DFT results

antimony telluride, recoiling Sb atom, tetradymite structure, 6-fold coordinated by Te, 140-atom supercell at 0 K, r2SCAN+rVV10 lattice constants, recoil ~3° from [0001̄] and 49° from a bond direction, impact parameter 2.3 Å with the Sb atom 4.0 Å ahead, single trajectory at 5.76 eV recoil energy
functional: PBEsol on r2SCAN geometries
remark: not checked against measurements
excess potential energy ΔE_pot over the pristine lattice at the trajectory's highest-energy snapshot: 4.59 eV

MoS2, recoiling S atom, 2H polytype, bonded to 3 Mo, 150-atom cell at 0 K, at r2SCAN+rVV10's lattice, kicked along [-0.11 -0.89 1 -0.55], 104° from pointing at a bonded neighbour, on a line that passes 1.1 Å from the S atom 4.7 Å ahead, one trajectory after a recoil of 14.3 eV
functional: PBEsol on r2SCAN geometries
remark: not checked against measurements
excess potential energy ΔE_pot over the pristine lattice at the trajectory's highest-energy snapshot: 10.47 eV